First-principles data

VNb3N4 [P-6m2] by r2SCAN → lattice constant a 2.930 Å, lattice constant c 10.94 Å